DFT results

## isolated slab with 8 metal-atom layers built from bulk P42/nmc ZrO<sub>2</sub> in the (100) orientation, clean surfaces, biaxial strain ε = +1.5%, indices of the 3.6 × 3.6 × 5.2 Å bulk cell
r2SCAN+rVV10 results
remark: not checked against measurements; it may have no barrier to the lower form; only metastable
mean QTAIM charge of the cations in cation plane 1 from the surface (top and bottom averaged): 2.60 e
mean QTAIM charge of the cations in cation plane 2 from the surface (top and bottom averaged): 2.66 e
mean QTAIM charge of the cations in cation plane 3 from the surface (top and bottom averaged): 2.69 e
mean QTAIM charge of the cations in cation plane 4 from the surface (top and bottom averaged): 2.68 e

## the reaction C2* → 2 C* on Ru(10-11)
r2SCAN+rVV10//rev-vdW-DF2 results
remark: the same calculation in rev-vdW-DF2 missed its lab check
forward activation barrier from the adsorbed reactant: 0.56 eV

## LuZn<sub>3</sub> (No. 62), r²SCAN geometry, b < a < c setting
r2SCAN with spin–orbit coupling + Boltzmann transport with a constant mean free path results
remark: the same calculation in r2SCAN missed its lab check; a component's sign depends on the scattering that is assumed
ordinary Hall coefficient R<sub>0</sub> at 295 K in a weak field parallel to a (negative for electron-like carriers): 2.67 ×10⁻¹⁰ m³/C
weak-field ordinary Hall coefficient at 295 K with the magnetic field along the b axis: -0.173 ×10⁻¹⁰ m³/C
ordinary Hall coefficient R<sub>0</sub> in the low-field limit (T = 295 K, H ∥ c, negative for electrons): 6.09 ×10⁻¹⁰ m³/C
ordinary ⟨R<sub>H</sub>⟩ (295 K, B → 0, orientation average): 2.86 ×10⁻¹⁰ m³/C

## RuAl (No. 221), APB on (110), R = 1/2[1-11], after in-plane sliding away from the ideal structure
r²SCAN results
remark: rough
dilatation normal to the fault plane: 0.17 Å

## Ce-doped Pbcn HfO<sub>2</sub> (6.25 cat.% Ce), ε<sub>xx</sub> = ε<sub>yy</sub> = +1% referred to the polar phase's (111) plane, this phase's own lowest-energy orientation, one SQS realization, Hf<sub>30</sub>Ce<sub>2</sub>O<sub>64</sub>
r2SCAN+rVV10 results
remark: not checked against measurements
smallest pseudocubic lattice constant: 5.023 Å
intermediate pseudocubic lattice parameter: 5.195 Å
long-axis lattice parameter of the pseudocubic cell: 5.491 Å

## the Al vacancy on Al/Au-terminated P21/m AuAl(10-1), ideal cut, lowest-energy termination, cell with β = 92°
RPBE results
remark: the same calculation in r2SCAN missed its lab check on pure metals' adatoms; a lower path may exist; a lower form of the defect may exist; may depend on the cell's size; this ideal face wouldn't be stable in equilibrium
migration energy E<sub>m</sub> for motion along [010]: 0.33 eV
diffusion activation energy Q = E<sub>f</sub> + E<sub>m</sub> along [010], stoichiometric crystal at 300 °C: 0.91 eV
activation energy for migration across [010]: 0.96 eV
activation energy Q for diffusion transverse to [010], formation plus migration, at exact stoichiometry and 300 °C: 1.54 eV

## clean TiN(100), surface Ti atom (bonded to 5 N, and to N of the adsorbate; 0.1 Å below the adsorbate-free surface's top heavy atom; one of 2 alike) beside reacted NF3 (split into N (on N and Ti) and 3 × F (on Ti)), surface coverage 0.86 nm⁻²
r2SCAN ΔSCF on r2SCAN+rVV10 geometries results
remark: its lab check passed, but had no case like this; other products may be lower
ΔBE(Ti 2p3/2) vs. the substrate peak: 0.17 eV
Ti 2p3/2 initial-state shift vs. the substrate line: 0.11 eV
final-state contribution to the Ti 2p3/2 core-level shift relative to the substrate peak: 0.06 eV

## the gas-phase dissociation SiI(NMe2)2 → SiI(NMe2) + NMe2
r2SCAN-D4//ωB97X-D3(BJ) results
remark: not checked against measurements
BDE(0 K): 2.04 eV

## the aqueous equilibrium [Fe(H2O)6]³⁺ + NO3⁻ ⇌ [Fe(NO3)(H2O)5]²⁺ + H2O, ligand, in any protonation state: nitrate
ωB97M-V/SMD//B3LYP-D4 with no outer waters results
remark: this method missed its lab check; the method's mean absolute error on like measurements is 8.1 log units
log₁₀ K<sub>bind</sub> (25 °C): 4.6
standard-state reaction Gibbs free energy (25 °C): -26.5 kJ/mol

## H<sub>2</sub>O on fluorinated rutile TiO<sub>2</sub>(110) (5.2 terminal F and 5.2 bridging F per nm²), non-dissociative adsorption, θ = 0.87 nm⁻²
ωB97M-V//r2SCAN+rVV10 results
remark: not checked against measurements; depends on the slab's thickness; the surface is metastable, as it has a lower form
binding energy to the surface (negative if bound): -0.48 eV

## conversion of adsorbed CH<sub>3</sub>C(CH<sub>2</sub>)N and adsorbed oxygen into adsorbed CH<sub>3</sub>C(CH)N and adsorbed OH on Ni(111)
harmonic transition-state theory on RPBE//rev-vdW-DF2 results
log10 of the forward rate coefficient in s⁻¹ per surface site at 200 °C, for unit coverages of the reactants: 0.6
log10 of the forward rate coefficient in s⁻¹ per surface site at 300 °C, for unit coverages of the reactants: 2.8
log10 of the forward rate coefficient in s⁻¹ per surface site at 400 °C, for unit coverages of the reactants: 4.4
lg(k<sub>rev</sub>/s⁻¹) at 300 °C, site-normalised, unit coverages: 4.5

## amorphous InGaZnO_x (In/Ga/Zn molar ratio 10/1/1), O atom (bonded to 3 In at 2.03 to 2.19 Å), quenched structure 3, no defects
r²SCAN results
remark: such values missed their lab check; a learned potential made the glass
electric quadrupole coupling constant C_Q of the O-17 nucleus: 3.44 MHz
EFG tensor asymmetry: 0.70

## magnesium-doped tetragonal Hf<sub>0.5</sub>Zr<sub>0.5</sub>O<sub>2</sub> (P42/nmc), 3.12% of cation sites, with O vacancies on 1.56% (compensating) plus 3.12% (uncompensated) of O sites, unstressed, disorder represented by a single Zr<sub>16</sub>Hf<sub>15</sub>MgO<sub>61</sub> quasirandom cell
r2SCAN+rVV10 results
remark: the tetragonal cell is distorted, and is tetragonal only on average
mean Bader charge on Mg atoms: 1.77 e
mean Bader charge on Hf atoms: 2.71 e
mean Bader charge on Zr atoms: 2.57 e
mean Bader charge on O atoms: -1.37 e

## aqueous cleavage of the Si-O bond of Si(OH)-O at a corner of the cube Si8O12, whose other corners bear H (a cluster model of SiO2) by F⁻, with 3 extra explicit water molecules and 1 M etchant, via an associative route
ωB97M-V/C-PCM//B3LYP-D4 results
remark: this method missed its lab check
ΔG of the reactant complex vs. separated reactants (25 °C): -13.3 kJ/mol
first transition-state free energy referenced to the reactants at infinite separation (silicon–fluorine bond formation, 25 °C): 109.2 kJ/mol
ΔG(separated reactants → intermediate adduct) at 25 °C: -5.0 kJ/mol
ΔG‡(TS2) with respect to the separated reactants for Si–O bond scission at 25 °C: 54.4 kJ/mol
Gibbs free energy of the product complex relative to the separated reactants at 25 °C: 20.9 kJ/mol

## Li–Kr pair (neutral atoms, isolated), lowest state identified, atoms colliding head-on, vs. initial relative kinetic energy
scalar-relativistic CCSD(T) results
remark: not checked against measurements
classical turning point at 1000 eV: 0.2913 Å
classical turning point at 3000 eV: 0.1701 Å

## SiH2Cl2 adsorbed on Si-terminated PtSi(011) (axes b < a < c)
r2SCAN+rVV10//rev-vdW-DF2 results
remark: the same calculation in rev-vdW-DF2 missed its lab check on binding energies
G<sub>ads</sub> (harmonic), 10 Pa, 200 °C: 0.75 eV
G<sub>ads</sub> (harmonic), 10 Pa, 300 °C: 0.98 eV
G<sub>ads</sub> (harmonic), 10 Pa, 400 °C: 1.20 eV